Calculated properties

According to HISS, a Si vacancy with added 3 H near the interface of nitrided SiO2 on 4H-SiC(11-20) (2.2 Å into the 4H-SiC from interface 1) (remark: one site in one model; the same calculation in HSE06 missed its lab check) has a Fermi level above the 4H-SiC VBM at which charge states +1 and 0 have equal formation energy of 0.69 eV and a Fermi level above the 4H-SiC VBM at which charge states 0 and -1 have equal formation energy of 2.03 eV.